ωB97M-V/SMD//B3LYP-D4 run on aqueous cleavage of the B-N bond of B(OH)2-NHB(NH2)2 (a cluster model of boron nitride) by OH⁻, 3 additional explicit water molecules, 1 M etchant, associative mechanism (remark: this method missed its lab check) finished: Gibbs energy of the reactant complex relative to the separated reactants (25 °C) = 3.0 kJ/mol, Gibbs energy of the first transition state relative to the separated reactants (B-O forms and H transfer, 25 °C) = 62.3 kJ/mol, Gibbs energy of the first intermediate relative to the separated reactants (adduct, 25 °C) = 22.5 kJ/mol, Gibbs energy of the second transition state relative to the separated reactants (H transfer, 25 °C) = 40.5 kJ/mol, Gibbs energy of the second intermediate relative to the separated reactants (adduct, 25 °C) = 25.4 kJ/mol, Gibbs energy of the third transition state relative to the separated reactants (B-N breaks, 25 °C) = 35.8 kJ/mol
LDA run on AbA-BcB-AbA-BcB-stacked 4-layer WS2, sites labeled bottom to top, uppercase for anions, carriers induced equally by top and bottom gates, Fermi-Dirac occupations at 300 K, frozen geometry (remark: not checked against measurements) finished: share of the carriers on layer 1 from the bottom with 0.3×10¹³ electrons per cm² = 0.18, share of the carriers on layer 2 from the bottom with 0.3×10¹³ electrons per cm² = 0.28, share of the carriers on layer 3 from the bottom with 0.3×10¹³ electrons per cm² = 0.40, share of the carriers on layer 4 from the bottom with 0.3×10¹³ electrons per cm² = 0.14, share of the carriers on layer 1 from the bottom with 1×10¹³ electrons per cm² = 0.20, share of the carriers on layer 2 from the bottom with 1×10¹³ electrons per cm² = 0.27
B3LYP-D4/C-PCM with 12 explicit outer waters run on [Cd(HO2)3(H2O)2]⁻ dissolved in water, trigonal bipyramidal, singlet, ligand bound by 3 O, protonated at O ×3; ligand, in any protonation state: peroxide finished: mean bond length from Cd to the ligand's O = 2.240 Å, mean bond length from Cd to water = 2.407 Å, number of hydrogen bonds donated to the outer waters = 4, number of hydrogen bonds accepted from the outer waters = 8
LAK on r²SCAN geometries run on non-crystalline In–Ga–Zn oxide with [In]:[Ga]:[Zn] = 1:3:6, Zn atom (neighbours O at 1.94, 1.95 and 1.96 Å; H at 1.75 Å; nearest metal Ga at 2.88 Å; 1.75 Å from the defect) at interstitial H (charge 0; as H on metal; nearest metals Zn at 1.7 Å, Zn at 1.7 Å, Ga at 2.8 Å, Zn at 2.8 Å and Zn at 3.1 Å) (remark: a learned potential made the glass; the structure isn't a minimum in HSE06; the isotropic part lacks core polarization; this form is never the stable one in HSE06) finished: isotropic ⁶⁷Zn hyperfine coupling = -26.5 MHz, principal ⁶⁷Zn hyperfine value (smallest in size) = -10.7 MHz, principal ⁶⁷Zn hyperfine value (middle in size) = -33.4 MHz, principal ⁶⁷Zn hyperfine value (largest in size) = -35.4 MHz
r²SCAN+rVV10 run on wurtzite-type GaN with boron substituted on 12.5% of the cation sites, no applied stress, one SQS realization with cell contents Ga42B6N48, uniformly poled (one domain) (remark: this method missed its lab check; functionals disagree widely) finished: piezoelectric constant d33 = 1.1 pm/V, piezoelectric constant d33,f of a clamped film (along c) = 0.69 pm/V
detailed balance with unit sticking on optB88-vdW//rev-vdW-DF2 run on AlH2I* on Cu(111) (remark: the same calculation in rev-vdW-DF2 missed its lab check on binding energies) finished: log10 of the desorption rate constant in s⁻¹ (200 °C) = -2.7, log10 of the desorption rate constant in s⁻¹ (300 °C) = 0.6, log10 of the desorption rate constant in s⁻¹ (400 °C) = 2.9
r²SCAN+rVV10 run on F/Si(100)-(2×1) (1 ML, one F per dimer atom), surface F atom (bonded to Si of the adsorbate; 0.5 Å above the adsorbate-free surface's top heavy atom) beside reacted SiHMe3 (split into C3H9FSi (with F from the slab, with no bond to the surface) and H (on Si)), at a coverage of 0.85/nm² (remark: other products may be lower) finished: bond length F-Si (to the adsorbate) = 1.64 Å
RPBE//rev-vdW-DF2 run on BF* → B* + F* on Mo(321) (remark: not checked against measurements) finished: reaction energy (each species adsorbed separately) = -0.44 eV
r²SCAN+rVV10 run on amorphous Hf2Si2O5N2 network, reaction Hf-N + H2O → Hf-OH + H-N of one molecule with one Hf-N bond, for cleavage of one representative 2.08 Å bond between the attacked Hf, bound to 5 O and 2 N, and the leaving N, bridging 1 Si and 2 Hf at 106° and 122° to the bond (remark: this method missed its lab check on reaction energies; a learned potential made the glass; other bonds change too; the search is unsure in glasses with a metal; the attacked bond doesn't fully break) finished: free energy of reaction (each gas at 1 bar, 25 °C) = 0.76 eV, free energy of reaction (each gas at 1 bar, 400 °C) = 1.43 eV, free energy of reaction (each gas at 1 bar, 900 °C) = 2.28 eV
HSE06 run on twofold-coordinated N with a dangling bond (bonded to two Si) near the Si3N4/Si(001) interface, 0.1 Å deep in a-Si3N4, measured from interface 2 (remark: one site in one model; one charge is only metastable; the glass itself may hold the carrier; this method missed its lab check; includes rebonding) finished: mass-weighted displacement ΔQ between the charge states (+1/0) = 5.6 amu^½ Å
rev-vdW-DF2 run on the reaction cyclo[CH(SiH)CHCHCHCH]* → cyclo[CH(Si)CHCHCHCH]* + H* on Si-terminated C54-TiSi2(111) (remark: not checked against measurements) finished: reaction energy (each species adsorbed separately) = -0.02 eV
ωB97X-D3(BJ) run on gaseous Lu(OH)2⁻, singlet, anion of: dihydroxolutetium finished: Hirshfeld charge on the Lu atom = -0.24 e, Hirshfeld charge on each hydroxo ligand = -0.38 e
optB88-vdW//rev-vdW-DF2 run on elementary step cyclo[CH(O)CHCHCHCHCH]* + O* -> cyclo[CCHCH(O)CHCHCH]* + OH* on the Ru(0001) surface (remark: the same calculation in rev-vdW-DF2 missed its lab check) finished: activation barrier from the separately adsorbed reactants = 1.85 eV
RPBE//rev-vdW-DF2 run on *COOH → *CO + *OH on the Si-terminated (112) facet of tetragonal-phase MoSi2 finished: activation barrier from the adsorbed reactant = 0.49 eV
r²SCAN+rVV10//rev-vdW-DF2 run on H adsorbed on the Rh(111) surface with 1.9 preadsorbed EtCp ligands per nm², slab cell with a surface area of 1.57 nm² (remark: the same calculation in rev-vdW-DF2 missed its lab check on clean surfaces; the slab's lower magnetic state isn't used; the clean surface's cell may differ in width) finished: change in adsorption energy from the clean surface (positive if weaker) = 0.04 eV
r²SCAN+rVV10 run on single Cr adatom on free-standing pristine graphene under 6% biaxial tensile strain, at its adsorption site (remark: this method missed its lab check) finished: distance from the sheet's mid-plane = 1.92 Å
r²SCAN+rVV10 run on hcp Ru(0001) / one sheet of graphene / hcp Ru(0001) junction, from the bottom layer upward, supercells of 13:16:13 surface cells, maximum applied strain 0.5%, layer-to-layer rotations of 14° then 14° in the close-packed rows, zigzag rows for the sheet (remark: an idealized interface; a layer is distorted or partly rebuilt) finished: net Bader charge per area of the lower Ru = 1.6 e/nm², net Bader charge per area of the graphene = -3.2 e/nm², net Bader charge per area of the upper Ru = 1.6 e/nm²
HSE06 on r²SCAN geometries run on amorphous In-Zn-O with In:Zn = 2:1, O atom (bonded to 4 In at 2.13 to 2.26 Å), quenched sample no. 1, free of defects (remark: such values missed their lab check; a learned potential made the glass) finished: quadrupole coupling C_Q of ¹⁷O = 1.32 MHz
RPBE on r²SCAN+rVV10 geometries run on single Pd atom on a pristine 2D InSe sheet, one monolayer thick and freestanding (remark: the same calculation in r2SCAN+rVV10 missed its lab check) finished: binding energy (at its deepest site, against the free atom, positive if bound) = 2.90 eV, energy relative to the free atom (at the transition state for passing through) = -1.50 eV
TASK run on near-interface C_Si in SiO2/4H-SiC (polar faces), 4H-SiC(000-1)/SiO2, C face, interface 2, 1.4 Å inside the SiC, site coordination 4 C (remark: one site in one model; includes a wider rearrangement of the stack; the same calculation in HSE06 missed its lab check) finished: transition level above valence band of 4H-SiC (+2/0) = 0.27 eV
HSE06 at r²SCAN's lattice run on 4H-SiC in P63mc, Ti on Si's site next to interstitial C, 4H polytype, charge +2, Cs symmetry finished: bond length C-C (at the defect) = 1.266 Å
r²SCAN+rVV10 run on Hf0.5Zr0.5O2:Ge (Pca2₁, Ge on 6.25% of cation sites), (111) film, -2% biaxial strain, Hf15Zr15Ge2O64 SQS cell, homogeneous polarization switching with polar and spacer layers interchanged (remark: not checked against measurements) finished: switching barrier = 19.2 meV per formula unit, energy of the reversed state relative to the start, with the dopants left in place = -0.3 meV per formula unit, spontaneous polarization (half the charge switched along c) = 47.8 μC/cm², spontaneous polarization (normal to the film) = 28.6 μC/cm²
r²SCAN+rVV10 run on surface obtained by adsorbing 2.7 HCl per nm² on bare a-Al2O3, 1.11 nm² slab cell (remark: a rebuilt layer, which a real surface needn't reach; one patch of a glass that a learned potential made) finished: mean Bader charge before the modification (surface Al bonded to 1 Cl of the added atoms) = 2.55 e, mean Bader charge after the modification (surface Al bonded to 1 Cl of the added atoms) = 2.57 e, mean length of the intact back bonds to O before the modification (surface Al bonded to 1 Cl of the added atoms) = 1.736 Å, mean length of the intact back bonds to O after the modification (surface Al bonded to 1 Cl of the added atoms) = 1.825 Å
LDA on r²SCAN+rVV10 geometries run on a free-standing (011) film of 8 cation layers cut from polar orthorhombic (Pca21) Hf0.5Zr0.5O2, polar axis c, Hf and Zr in alternate planes, bare, faces named by its polarization as cut (remark: not checked against measurements) finished: energy of the crystal that it was cut from relative to the bulk monoclinic (P21/c) phase = 43.3 meV per cation